At the r2SCAN level, a 2D sheet of ordered WSe$_{1.5}$S$_{0.5}$ (Cm) (1L) shows an electron affinity of 3.7 eV.
At the PBE level, the (11$\bar{2}$0) surface plane of GaMgO$_4$Sc (R3m) (thickness t = 6.7 Å) shows an electron affinity of 2.8 eV.